When the Ag_Si defect 0.4 Å beneath the Sc-terminated (010) surface of ScSi (b > a > c) is calculated with r²SCAN+rVV10 on rescaled rev-vdW-DF2 geometries (remark: the same calculation in rev-vdW-DF2 missed its lab check on pure metals), the substitution energy of Ag for Si relative to bulk Ag and bulk Si is 1.45 eV and the segregation energy E$_{seg}$ with respect to the same type of site at a depth of 5.4 Å (negative if this site is favoured) is -0.38 eV.
When the reaction Sn* + 4 F* + Ga(NMe2)3(g) → Sn vacancy + SnF3(NMe2)(g) + GaF(NMe2)2(g) at a top Sn atom (originally bonded to 5 O and 1 F) on SnO$_{2}$(110) (rutile, fluorinated, F coverage 9.3 nm⁻²) (in-plane supercell area: 1.29 nm2) is calculated with rev-vdW-DF2//r²SCAN+rVV10 (remark: r2SCAN+rVV10 missed its lab check on which materials etch; sensitive to the slab's thickness), the net reaction energy per atom removed is 4.25 eV.
We ran r²SCAN on an O vacancy with added N near the Al$_{2}$O$_{3}$/Ge(001) interface (0.4 Å into amorphous Al$_{2}$O$_{3}$ from interface 1, the upper Ge(001) face against Al$_{2}$O$_{3}$) (remark: one site in one model; not checked against measurements) and found that its energy of the passivation reaction with respect to free N$_{2}$ molecules, for a Fermi level at the center of the Ge bandgap (negative values exothermic) is -0.45 eV and its passivation energy with NH$_{3}$, releasing 3/2 H$_{2}$ (negative if exothermic, Fermi level at Ge midgap) is 0.54 eV.
When the recoil ejection of OH from the surface of initially clean a-HfO$_{2}$ carrying 2.5 HF per square nanometre (OH with 3 O-Hf bonds to the surface given a translational kick straight out along the normal, its O starting 1.76 Å under the highest atom, in a 1.19 nm² cell at 0 K) is calculated with RPBE on r²SCAN geometries (remark: not checked against measurements; a learned potential made the glass), the frozen-geometry removal energy E$_{rem}$ of neutral OH is 5.64 eV.
We ran r²SCAN on (100) cleavage with Pb replacing Mo atoms at the fracture plane in Mo [Im$\bar{3}$m] (Pb areal density 2.52 nm⁻², i.e. 1 per 4 in-plane primitive cells, uncharged cell, interlayer spacing 1.58 Å at the cut) (remark: r2SCAN probably overstates the clean faces' magnetism) and found that its largest magnetic moment on any atom after complete rigid separation is 0.50 μB.
We ran TASK on N replacing O near the interface of an amorphous Al$_{2}$O$_{3}$ layer on amorphous InGa$_{3}$Zn$_{2}$O$_{8}$ (3-coordinated site (all Al) in amorphous Al$_{2}$O$_{3}$, 0.7 Å away from interface 1) (remark: one site in one model; includes a wider rearrangement of the stack; not converged with the cell's size; the same calculation in HSE06 missed its lab check) and found that its disproportionation energy U_eff for 2 D^q → D^(q+1) + D^(q−1), q = +1 is 0.78 eV and its disproportionation energy U_eff for 2 D^q → D^(q+1) + D^(q−1), q = 0 is 0.46 eV.
We ran r²SCAN+rVV10 on the reaction In-O + NH3 → In-NH2 + H-O of one molecule with one In-O bond in In$_{2}$O$_{3}$ with an amorphous structure (at one 2.16 Å bond picked as typical, with the attacked In bonded to 6 O, and the leaving O to 4 In at angles of 100°, 110° and 127° to the bond, with the molecule beside it, before it reacts) (remark: a learned potential made the glass; other bonds change too) and found that its In–O distance (attacked atom to leaving atom) is 2.13 angstrom, its interatomic distance from the attacked In center to the N of the reacting molecule is 3.64 angstrom, its distance between the N of the molecule and the transferred H is 1.03 angstrom and its separation between the departing oxygen and the hydrogen being transferred is 3.20 angstrom.
We ran ωB97M-V//ωB97X-D3(BJ) on the gas-phase dissociative electron attachment e⁻ + Ir(iPr-amd)(C2H4) → Ir(iPr-amd)⁻ (rearranged) + C2H4 (iPr-amd: N,N'-diisopropylacetamidinato) (remark: not checked against measurements; includes a large, rough spin-orbit shift; a ground state's spin is unsure) and found that its 0 K thermochemical threshold energy is 1.78 eV.
We ran PBEsol on rescaled r²SCAN geometries on an additional Cl atom in a-Ta$_{50}$Si$_{20}$N$_{30}$ (in one cell, at the most stable site, with nearby atoms Ta 2.54, Ta 2.60, N 2.72, Ta 2.77, Ta 2.87, N 2.88, Ta 2.88, N 2.92 Å away, without zero-point energy) (remark: not checked against measurements; a site's energy may be too low, if the glass itself settled; a most stable site has a host atom moved to another place, and a lower one may have been missed; a learned potential made the glass) and found that its solution energy E$_{sol}$ at the lowest-energy site (per atom, referenced to Cl$_{2}$ gas) is -0.09 eV.
When the surface reaction CH$_{3}$CC_ads → CH$_{2}$CC_ads + H_ads on CoSi$_{2}$(110), Co/Si termination is calculated with optB88-vdW//rev-vdW-DF2 (remark: not checked against measurements), the ΔE$_{rxn}$ (species adsorbed separately) is 0.32 eV.
When a single Cr adatom at a triangular-microfacet step edge (B step) on the (111) face of Ag is calculated with r²SCAN+rVV10, the relative energy of the lower-edge step site (terrace = 0) is -0.594 eV.
We ran r²SCAN-D4/SMD//B3LYP-D4 with 12 explicit outer waters on the displacement of H$_{2}$O from [Rh(NH$_{3}$)(H$_{2}$O)$_{5}$]³⁺ by NH$_{3}$ to form [Rh(NH$_{3}$)$_{2}$(H$_{2}$O)$_{4}$]³⁺ in aqueous solution (remark: the same calculation in ωB97M-V/SMD missed its lab check; the method's mean absolute error on like measurements is 2.9 log units) and found that its log10 of the association constant at 25 °C is 9.0.
When aqueous [Sn(C2HO4)(H2O)3]⁺ (roughly square pyramidal, singlet, ligand bound by 2 carboxyl O, protonated at carboxyl O; ligand, in any protonation state: oxalate) is calculated with B3LYP-D4/C-PCM with no outer waters, the smallest bond length r(Sn–O) to a ligand carboxyl group is 2.340 angstrom, the maximum Sn–O(carboxyl) bond distance is 2.398 angstrom, the d$_{min}$(Sn–OH2) is 2.475 angstrom and the d$_{max}$(Sn–OH2) is 2.509 angstrom.
When substitutional Ga on the Si site near the interface of Si$_{3}$N$_{4}$ on the polar faces of GaN (5.0 Å into the amorphous Si3N4 from interface 2, the N face, (000-1), of GaN against Si3N4, at a site bonded to 4 N) is calculated with r²SCAN (remark: one site in one model; shallow levels aren't counted), the stable charge state q at E$_{F}$ = E$_{V}$ (GaN) is 1 e and the stable charge state for the Fermi level at the GaN conduction band minimum is -1 e.
We ran LDA on r²SCAN+rVV10 geometries on a shorted capacitor of polar (Pca21) HfO2 (001) between Ti-ended TiN(111) electrodes (8 cation planes thick, rock-salt TiN strained to fit the film, abrupt single-domain model, polarization counted from cubic fluorite, with 1/2 F added for each outermost cation at its top interface, polarized toward the top interface) (remark: not checked against measurements; includes any change in the interface's reconstruction) and found that its energy change from the stoichiometric interface (relative to F2 at 0 K, uncorrected) is -5.15 eV per F added.
When N on Si's site with added H near the interface of nitrided SiO2 on Si(001) (4.2 Å into the Si from interface 1) is calculated with r²SCAN (remark: one site in one model; not checked against measurements), the binding energy E$_{b}$ referenced to an isolated H atom, positive for a bound state, with the defect charge unchanged at 0 is 3.19 eV, the dissociation energy to release a free H atom with the Fermi level at the VBM of Si (positive if bound) is 3.19 eV, the binding energy relative to an isolated H atom with the Fermi level at Si midgap (positive = bound) is 3.19 eV and the H binding energy with respect to the isolated atom, Fermi energy at the conduction-band edge of Si (positive if binding is favourable) is 3.12 eV.
We ran rev-vdW-DF2 on MoBr$_{4}$/Si-terminated Mo$_{3}$Si(110) with an Br precoverage of 7.4 nm⁻² (periodic surface cell of 1.35 square nanometres) and found that its net atoms-in-molecules (AIM) charge of the adsorbate is 0.04 e, its ΔΦ (after minus before adsorption) is -0.13 eV and its highest harmonic wavenumber of the adsorbate is 312 1/cm.
We ran r²SCAN with HSE06 band edges on La-site Mg (Mg$_{\mathrm{La}}$) in hexagonal La$_{2}$O$_{3}$ (using elemental reference phases for the atomic chemical potentials) (remark: not checked against measurements) and found that its energy of defect formation with the Fermi level at the gap centre is 3.32 eV and its q minimizing the formation energy E$_{f}$(q) at E$_{F}$ = E$_{g}$/2 above the VBM is -1 e.
We ran BEEF-vdW on rescaled rev-vdW-DF2 geometries on Nb substituted for one Mo atom 0.1 Å beneath the Mo/Si-terminated tetragonal MoSi$_{2}$(110) surface (remark: the same calculation in rev-vdW-DF2 missed its lab check on pure metals) and found that its substitution energy of Nb for Mo relative to bulk Nb and bulk Mo is -0.09 eV and its segregation energy E$_{seg}$ with respect to the same type of site at a depth of 4.6 Å (negative if this site is favoured) is -0.32 eV.
When the reaction Ge-S + H2 → Ge-H + H-S of one molecule with one Ge-S bond in amorphous GeS2 (at one 2.26 Å bond picked as typical, with the attacked Ge bonded to 4 S, and the leaving S to 2 Ge at an angle of 83° to the bond, with the molecule beside it, before it reacts) is calculated with r²SCAN+rVV10 (remark: a learned potential made the glass), the atoms-in-molecules (AIM) charge on the Ge undergoing attack is 1.40 e, the QTAIM charge of the leaving S atom is -0.70 e, the Bader charge q of the attacking H from the incoming molecule is -0.01 e and the Bader charge of the transferred hydrogen is 0.00 e.
When Ir-site Au (Au$_{\mathrm{Ir}}$) in IrSi [Pnma] (chemical-potential range limited by precipitation of the pure elements or by vacancies forming spontaneously, without other compounds as competing phases) is calculated with r²SCAN (remark: not checked against measurements), the Au impurity formation energy in the Ir-rich limit, referenced to bulk Au is 1.13 eV and the Au impurity formation energy in the Si-rich limit, referenced to bulk Au is -0.33 eV.
We ran r²SCAN on an O atom (bonded to 2 Ga and 1 Zn; 3.21 Å from the defect) at interstitial H (charge -1; as H on metal; nearest metals Ga at 1.8 Å, Zn at 1.8 Å, Zn at 2.8 Å, In at 2.9 Å and Ga at 3.1 Å) in amorphous In-Ga-Zn-O (In:Ga:Zn = 1:3:2) (remark: such values missed their lab check; a learned potential made the glass; usually not the lowest form at this charge; the sign means little, as η is near 1) and found that its ¹⁷O quadrupolar coupling constant C_Q is 4.91 MHz and its electric field gradient asymmetry parameter is 1.
When the reaction WOF4* → WF4* + O* on Si-terminated tetragonal WSi2(112) precovered with 6.4 Cl per nm² (1.24 nm² cell) is calculated with RPBE//rev-vdW-DF2 (remark: the layer has a lower arrangement that the search missed; the saddle has no imaginary mode on a rigid slab; the surface itself rearranges; may include a further rebuilding of the surface; it binds differently on the clean surface; the clean surface's value is doubtful), the transition-state destabilisation relative to the clean surface, both energies referenced to the gas (positive = less stable) is 1.28 eV.
We ran DD-r²SCAN on Zn-site Ge (Ge$_{\mathrm{Zn}}$) in zincblende ZnS (total magnetic moment 0 μB for q = +2 and 1 μB for q = +1) (remark: such values missed their lab check) and found that its Franck–Condon energy E$_{FC}$ in final charge state +2, from the ground-state geometry of initial charge state +1 is 0.85 eV, its S (q = +2, from the q = +1 geometry) is 23, its accepting-mode phonon energy ħΩ for charge state +2, along the +2/+1 configuration coordinate is 36 meV, its Franck–Condon energy E$_{FC}$ in final charge state +1, from the ground-state geometry of initial charge state +2 is 0.87 eV, its S (q = +1, from the q = +2 geometry) is 27 and its accepting-mode phonon energy ħΩ for charge state +1, along the +2/+1 configuration coordinate is 32 meV.
When an O atom (in OH; bonded to H, and to 2 Al of the surface) of the adsorbed product of the step H2O → OH* + H* (H2O dissociates at a bond to H) on adsorbate-free Al(111) (adsorbate coverage of 0.91 per nm²) is calculated with r²SCAN on r²SCAN+rVV10 geometries (remark: the product may have lower forms), the ground-state partial charge on O from Bader analysis is -1.64 e, the Bader charge on O in the core-hole state, including the charge of the hole is -1.04 e and the Bader electron gain ΔN of the adsorbate in response to core ionization (overestimates the transferred charge) is 0.33.
When B-site Ba (Ba$_{\mathrm{B}}$) in c-BP is calculated with G0W0 from r²SCAN + r²SCAN relaxation energies (remark: not converged with the cell's size; not checked against measurements), the (+1/0) charge transition level above the VBM is 0.61 eV and the (0/-1) charge transition level above the VBM is 1.32 eV.
We ran RPBE on r²SCAN geometries on K substituting for Cu in amorphous Cu$_{50}$Ta$_{50}$ (mean across local environments, one per site) (remark: not checked against measurements; a learned potential made the glass; only 1 site gave a value; sites were chosen for an easy hop of the host's atom) and found that its barrier to jump into a neighbouring Cu vacancy is 0.10 eV.
We ran r²SCAN on an Al atom (bonded to 4 O at 1.74 to 1.84 Å; 2.0 Å from the defect's centre; 4.0 Å into the amorphous Al2O3 from the electrode's outer plane) at an O vacancy (2.0 Å into the amorphous Al2O3 from the electrode's outer plane) in a stack of amorphous Al2O3 between TaN(001) electrodes with 4.8 more O per nm² (remark: one small model of the interface; the stack has a lower, rebuilt form; includes a wider rearrangement of the stack) and found that its Bader partial charge q of aluminum (ground state) is 2.58 e and its number of electrons gained by the core-ionized atom in bands within ~1 eV of E$_{F}$ is 0.05.
We ran RPBE//r²SCAN+rVV10 on the etch step (*O)3Si(OH) + HF(g) + NH3(g) → (*O)3SiF + H2O(g) + NH3(g) (HF replacing OH, with NH3 as the proton's relay) on α-cristobalite SiO$_{2}$(101) with 4.9 single Si-OH groups per nm² (in-plane supercell area: 1.63 nm2) (remark: not checked against measurements; a proton is already shared or passed in the adsorbed state; other bonds change too) and found that its total binding energy of the two co-adsorbed molecules before reaction (negative if bound) is -1.02 eV.
When Sc interstitial in a-Si$_{2}$N$_{2}$O (charge state +1, E$_{F}$ at midgap, averaged over the lowest-energy site of each cell) is calculated with r²SCAN+rVV10 on r²SCAN geometries (remark: not checked against measurements; a learned potential made the glass; the guest binds to a flaw of the glass in some cells; the glass settled further in some cells), the E$_{sol}$ (ref. bulk Sc) is -2.24 eV and the E$_{sol}$ (ref. free Sc atom) is -6.44 eV.
When a bilayer of GaSe-type Ga2SSe (Se-Ga-Ga-S from the bottom) on GaS sliding from AbbA BaaB to AbbA CbbC stacking (stacking notation starts at the bottom, capitals mark anions, common in-plane lattice imposed on the layers) is calculated with LDA (remark: not checked against measurements; the LDA lacks long-range dispersion), the interlayer binding energy (in AbbA BaaB stacking) is 8.62 meV/Å².
When an N atom (in C7H19N2Sn; bonded to 2 C and Sn, and to Zn of the surface; one of 2 alike) of the adsorbed product of the step O-H* + Sn(iPr)(NMe2)3 → O-Sn(iPr)(NMe2)2* + HNMe2 on hydroxylated wurtzite ZnO(0001) (5.6 bridging OH/nm²) (adsorbate coverage of 0.92 per nm²) is calculated with r²SCAN ΔSCF on r²SCAN+rVV10 geometries (remark: not checked against measurements; the slab has an unscreened polarization field; the product may have lower forms), the core-level N 1s binding-energy shift (relative to N bonded to 2 C and Sn in gaseous Sn(iPr)(NMe2)3) is -1.72 eV, the initial-state part of the N 1s shift (relative to N bonded to 2 C and Sn in gaseous Sn(iPr)(NMe2)3) is -0.47 eV and the final-state (screening) part of the N 1s shift (relative to N bonded to 2 C and Sn in gaseous Sn(iPr)(NMe2)3) is -1.25 eV.